Computed values

- DyNaO$_{2}$ (C2/c): GW (G₀W₀@r2SCAN) (remark: 4f levels left out) calculated E$_{gap}$ 6.66 eV
- OSc$_{4}$Zr (C2/c): r2SCAN meta-GGA maximum local moment m$_{max}$ 0.12 μ_B, magnetic polarization J 0.00 T, Fermi-level spin polarization magnitude 0.00 %, energy by which FM order is favored over the best competing order -5 meV per magnetic atom